Calculated properties

According to optB88-vdW//rev-vdW-DF2, Ir(cyclo[CH2CH2CHCHCH2CHCHCH])(methylcyclopentadienyl)* → Ir(methylcyclopentadienyl)* + cyclo[CH2CH2CHCHCH2CHCHCH]* on the Ir(100) surface (remark: this method puts whole depositions too far uphill; an adsorbate's ring lies on the surface, and has nearly left its metal; close to its periodic image, so may depend on the cell's size) has a reaction energy (each species adsorbed separately) of -0.97 eV.